InGaZnO4 in a low-density amorphous state at 5.24 g/cm³, O atom (neighbours In at 2.12 Å (which has 6 O), In at 2.14 Å (5 O), In at 2.15 Å (6 O)), non-defective cell, melt-quench realization 8, spectrum broadened by 1 eV, photon energies calibrated using the experimental ZnO peak | LAK with a full core hole on r2SCAN geometries (remark: not checked against measurements; a learned potential made the glass) | peak cross-section of the O K-edge absorption (1st of 2 peaks) 0.87 Mb | peak cross-section of the O K-edge absorption (2nd of 2 peaks) 0.94 Mb